First-principles data

Li3Al2 in R-3m, r2SCAN structure by HSE06 hybrid DFT → average carrier speed at the Fermi level 10.7 ×10⁵ m/s
(10-10)-oriented 180° domain wall in LiI with the wurtzite structure, IDB*, zigzag orientation, biaxial strain ε = -3% in the plane normal to [0001] by r2SCAN+rVV10 (remark: not checked against measurements; small changes of the gap are unreliable) → computed band gap (of a single domain, on the supercell's k-mesh) 5.0 eV, computed band gap (with the walls, on the supercell's k-mesh) 5.0 eV, VBM shift relative to a single domain 0.02 eV, Ec − Ec(single domain) 0.01 eV
aqueous equilibrium [Zr(OH)(H2O)6]³⁺ + H2O ⇌ [Zr(OH)2(H2O)6]²⁺ + H⁺ by ωB97M-V/SMD//B3LYP-D4 with no outer waters and a literature proton hydration energy (remark: this method missed its lab check; the method's mean absolute error on like measurements is 4.1 log units) → pKa (25 °C) -4.8, ΔrG° at 25 °C -27.4 kJ/mol
N2O_ads on platinum (111) by rev-vdW-DF2 → nearest-neighbour N_ads–Pt_surf distance 2.19 Å, adsorbate N–N bond length 1.14 Å, N–O bond length in the adsorbate 1.18 Å
GaAs, O_As–H_i, minimum-energy configuration at every charge state by r2SCAN meta-GGA → relaxation volume in charge state 0 -12.5 Å³, strain derivative of the formation energy in charge state 0 under tensile biaxial strain in the (001) plane 65 meV/%, strain derivative of the defect formation energy for uniaxial stress along [110] (tensile strain positive), charge state 0, minimum over defect orientations -30 meV/%, maximum ∂E_form/∂ε over orientations, uniaxial tension along [110] with lateral relaxation, charge state 0 94 meV/%
InGaZnO4 in P2/m, Ga_Zn–N_O, ordered cation distribution, stable (not metastable) configuration for each charge state by DD-r2SCAN (remark: its two charges lie on unlike sites or axes; not checked against measurements) → E(+1/0) - E_VBM 2.07 eV, ∂(ε(+1/0) − E_VBM)/∂P -21 meV/GPa, pressure derivative of the (+1/0) level depth below the conduction-band minimum 44 meV/GPa
cristobalite-like GeSe2 in I-42d, P_Se center by HSE06 hybrid DFT (remark: not checked against measurements) → maximum stable charge state 1 e, q_min (lowest stable charge state) -1 e
Al(111) at a terrace loading of 0.9 F/nm², etch step *AlF + *F → AlF2(g) (the Al is an adatom, and takes F from the terrace), periodic surface cell, 1.10 nm² in area by r2SCAN+rVV10 (remark: not checked against measurements; the open-shell product is less sure; the saddle may be that of another motion) → overall energy barrier, desorption included (largest energy rise from any state to any later state) 2.28 eV
antipolar orthorhombic (Pbca) ZrO2 with Sc on 6.25% of the cation sites and F on 3.12% of the anion sites, stress-free, one quasi-random Zr30Sc2O62F2 cell by r2SCAN+rVV10 (remark: not checked against measurements) → shortest lattice parameter of the pseudocubic cell 5.030 Å, intermediate pseudocubic lattice constant 5.088 Å, length of the longest pseudocubic cell edge 5.255 Å
Al3Sc in Pm-3m, Ar migration by the interstitial mechanism, at rest Ar takes a site of Al and pushes that atom out by r2SCAN+rVV10 on rescaled r2SCAN geometries (remark: not checked against measurements; the small cell strains the interstitial, raising its energy) → migration barrier for 3D diffusion without ZPE correction 1.91 eV, energy barrier to diffusion in 3D with zero-point vibrational energy from r2SCAN 1.92 eV
addition channel of the gas-phase VOCl3 + H2O reaction leading to V(OH)2Cl3 by transition-state theory with Eckart tunneling on PBE0-D3(BJ)//ωB97X-D3(BJ) (remark: not checked against measurements; may be far slower at low pressure) → decadic logarithm of the reaction rate constant in cm³ per molecule per second at 100 °C in the high-pressure limit -30.8, decadic logarithm of the reaction rate constant in cm³ per molecule per second at 200 °C in the high-pressure limit -27.3, decadic logarithm of the reaction rate constant in cm³ per molecule per second at 300 °C in the high-pressure limit -24.9, decadic logarithm of the reaction rate constant in cm³ per molecule per second at 400 °C in the high-pressure limit -23.1
an isolated pair of neutral Zr and I atoms, lowest electronic state found, positive if the I end is positive by scalar-relativistic r2SCAN → dipole moment at a separation of 0.35 Å -2.52 D, dipole moment at a separation of 0.4 Å -1.12 D, dipole moment at a separation of 0.45 Å -2.28 D, dipole moment at a separation of 0.5 Å -3.38 D, dipole moment at a separation of 0.6 Å -3.77 D, dipole moment at a separation of 0.7 Å 0.70 D
gas-phase reaction ZnHBr → ZnH + Br by PBE0-D3(BJ) → bond dissociation enthalpy (BDE) at 298 K 392.4 kJ/mol, ΔrS(298 K, 1 bar) 123 J/(mol K)
the gas-phase ion-pair formation e⁻ + AsH(OMe) → As(OMe)⁺ + H⁻ + e⁻ by r2SCAN-D4//ωB97X-D3(BJ) (remark: not checked against measurements) → thermochemical threshold Eth(0 K) 10.23 eV
hydroxyl-terminated alpha-Al2O3 (0001) (15.3 bridging OH per nm²) at a HF coverage of 0.7 per nm², periodic surface cell, 1.37 nm² in area by r2SCAN+rVV10 (remark: a rebuilt layer, which a real surface needn't reach) → broken backbonds per supercell 2
AlN, Ni_i center, uncharged defects at 1E20/cm3, 300 K, relaxation-time approx. by r2SCAN + T-matrix and Boltzmann transport (remark: this method missed its lab check) → frequency up to which the spectral thermal conductivity integrates to 50% of κ_lat 3.4 THz, Λph at 50% cumulative κph 240 nm
*CHCHCHCHC → *CCHCHCHC + *H over Ru(10-11) by rev-vdW-DF2 → breaking C-H bond distance at the TS 1.63 Å, magnitude of the imaginary vibrational wavenumber at the saddle point, slab kept rigid 782 cm^-1, transition-state net Bader charge of the adsorbate -1.08 e, zero-point energy correction to the forward activation energy -0.11 eV
bare silicon (001) wafer surface, 2×1 reconstructed, reaction AsH2C(CH3)3(g) → AsHC(CH3)3* + H* (dissociative adsorption) at the two atoms of one dimer (bare Ge and bare Ge), slab model with a 2.36 nm² lateral cell by r2SCAN+rVV10 → transition-state interatomic distance of the As–Ge bond made in the reaction 2.44 Å, transition-state interatomic distance of the H–Ge bond made in the reaction 2.02 Å, d(As–H) at the TS (bond cleaved) 1.69 Å, lower-bound estimate of the transition structure's imaginary frequency 720 cm^-1
am-HfO2 with a surface OH concentration of 6.7 per nm², I atom (bonded to Hf; accepting an H bond from O; one of 3 alike) of intact adsorbed HfI4, surface coverage 0.84 nm⁻² by PBEsol ΔSCF on r2SCAN+rVV10 geometries (remark: its lab check passed, but had no case like this; one small patch, and a learned potential made the glass) → I 3d5/2 core-level binding energy (CLBE, from the surface's pre-adsorption vacuum level, aligned to one measured peak) 623.50 eV
bixbyite In2O3 in Ia-3, Si_In–V_In, q = -2, In sites with In–O = 2.18 Å (×6) and In–O = 2.13–2.23 Å (×6), respectively by r2SCAN meta-GGA → average net Bader charge of 2 oxygen atoms at a distance of 1.5 Å from the defect centre -1.48 e, net Bader charge of one indium atom located 2.7 Å from the centre of the defect 1.92 e, net Bader charge of one oxygen atom located 2.7 Å from the centre of the defect -1.48 e, net Bader charge of one oxygen atom located 2.8 Å from the centre of the defect -1.24 e, net Bader charge of one oxygen atom located 3.0 Å from the centre of the defect -1.25 e, net Bader charge of one indium atom located 3.0 Å from the centre of the defect 1.94 e
the gas-phase protolysis SiH2I2 + HCOOH → SiHI2OCHO + H2 by r2SCAN-D4//ωB97X-D3(BJ) → ΔH_rxn at 298 K -73.4 kJ/mol
amorphous In-Ga-Zn oxide (In:Ga:Zn = 1:1:2), O atom (bonded to 1 In, 1 Ga and 1 Zn; 3.82 Å from the defect) at interstitial H (charge +1; as a hydroxyl; nearest metals Zn at 2.3 Å, Zn at 2.6 Å, Zn at 2.6 Å, In at 2.7 Å and In at 2.8 Å) by LAK on r2SCAN geometries (remark: such values missed their lab check; a learned potential made the glass) → ¹⁷O quadrupole coupling constant (C_Q) 5.46 MHz
a-InGaZnO (In:Ga:Zn = 4:2:3), In atom (bonded to 6 O; 3.24 Å from the defect) at interstitial H (charge -1; as H on metal; nearest metals Zn at 1.6 Å, Zn at 2.0 Å, Ga at 2.5 Å, In at 3.2 Å and In at 3.2 Å) by r2SCAN meta-GGA (remark: such values missed their lab check, which had only other elements; a learned potential made the glass; usually not the lowest form at this charge) → ¹¹⁵In NMR quadrupolar coupling parameter C_Q 108 MHz, asymmetry parameter of the nuclear quadrupole interaction 0.76
alpha-BeO, Cr_Be center by r2SCAN meta-GGA (remark: this charge state isn't settled) → shortest Cr–O separation, defect charge -1 1.96 Å, chromium displacement from the lattice site in the -1 charge state 0.07 Å, shortest Cr–O separation, defect charge -2 1.95 Å, chromium displacement from the lattice site in the -2 charge state 0.14 Å
electron-impact fragmentation of SiCl(NH2)2 gas into the positive ion SiCl(NH2)⁺ and the negative ion NH2⁻ by ωB97M-V//ωB97X-D3(BJ) (remark: not checked against measurements) → thermochemical threshold Eth(0 K) 10.71 eV
(Y,Gd):HfO2, tetragonal P42/nmc, 3.12% Y plus 3.12% Gd cation-site substitution with compensating vacancies on 1.56% of O sites, cell and ions relaxed to zero stress, single Hf30YGdO63 SQS cell by HSE06 hybrid DFT (remark: not checked against measurements; the tetragonal cell is distorted, and is tetragonal only on average; 4f levels left out) → computed band gap (counting any defect levels) 6.1 eV
amorphous In-Zn oxide (In:Zn = 1:2), In atom (bonded to 5 O at 2.08 to 2.18 Å), defect-free, quenched sample 2 by LAK on r2SCAN geometries (remark: such values missed their lab check, which had only other elements; a learned potential made the glass) → ¹¹⁵In NMR quadrupolar coupling parameter C_Q 148 MHz
the reaction MoO3* → MoO2* + O* on Mo(110) by r2SCAN+rVV10//rev-vdW-DF2 (remark: the same calculation in rev-vdW-DF2 missed its lab check) → reaction barrier measured from the adsorbed reactant 0.20 eV, TS energy vs. gas-phase reactant -6.51 eV
4H-SiC, H_i center, net spin moment: 1 μB for charge 0, 0 μB for charge -1, metastable defect configuration for charge -1 by HISS (remark: one charge is never the lowest (negative U); this method missed its lab check) → E(0/-1) - E_VBM 1.51 eV, E_CBM - E(0/-1) 2.17 eV
decomposition of adsorbed AlCp(N(CH3)2)2 to adsorbed AlCp(N(CH3)2) and adsorbed N(CH3)2 on the Al/Co-terminated (110) surface of CoAl by harmonic transition-state theory on rev-vdW-DF2 (remark: this method missed its lab check on barriers) → log10 kb (s⁻¹ per site, unit coverages) at 300 °C 6.4, log10 of the reactive uptake coefficient per gas-surface collision at T = 300 °C 0.0
bare W(110) surface, reaction [C7H5O]* + Mo(CO)6 → [C7H5O]Mo(CO)5* + CO at a full inhibitor layer of benzaldehyde (bound by benzaldehyde → C7H5O* + ½ H2; 2.0 per nm²), in-plane cell area 1.48 nm², pressure of the gas 10 Pa by transition-state theory on optB88-vdW//r2SCAN+rVV10 (remark: not checked against measurements; with estimated vibrations) → lg(k/s⁻¹) for the reaction starting from the adsorbed state, 250 °C 0.1
gaseous MoH2⁻, sextet, anion of: molybdenum dihydride by B2GP-PLYP-D3(BJ)//ωB97X-D3(BJ) (remark: the quartet is spin-contaminated, so the true gap may differ much) → electronic energy difference E(quartet) − E(sextet) 0.58 eV